Simulation summary

[HSE06 with spin-orbit coupling where it matters, at 300 K] chalcopyrite P₂SnZn: density-of-states mass of the electrons in HSE06 = 0.11 mₑ
[HSE06 with spin-orbit coupling where it matters, at 300 K] Cu2BeGeTe4 [I-4]: density-of-states mass of the electrons in HSE06 = 0.39 mₑ